Computed values

ZrHfAg4Ba2O8 (space group P-1, No. 2)
functional: PBEsol
energy of mixing from BaAg2HfO4 and BaAg2ZrO4 in the C2/m structure: -0.161 meV/atom